Computed values

Cl/RuO₂(110) (single adatom, bare surface) was studied in rev-vdW-DF2, where its shortest interatomic distance to Ru at the top of the lowest hopping barrier equals 2.42 Å, its h_TS of the easiest hop (zero at the clean surface's outermost atom) equals 0.95 Å, its Bader charge at the saddle point for the most favorable hop equals -0.44 e and its abs(m_s) of the adatom from Hirshfeld partitioning, saddle point of the lowest-barrier hop equals 0.00 μB.
a fluorine adatom on ruthenium (101̄0) was studied in DFT-PBEsol, where its d(ad–Ru), shortest, most stable site equals 2.10 Å, its vertical adatom height in the most favourable adsorption site, referenced to the clean surface's outermost atom equals 1.70 Å, its atoms-in-molecules (AIM) charge at the lowest-energy site equals -0.62 e and its absolute Hirshfeld spin moment of the adatom at its most stable site equals 0.00 μB.